compound; space group; functional; remark; energy of mixing ΔE_mix (reference states: Cu3VSe4 and Cu3VS4, both in space group P-43m) [meV/atom]
Cu3VSe2S2; Cmm2; LDA; doubtful: it includes the strain energy of another functional's geometry; -3.611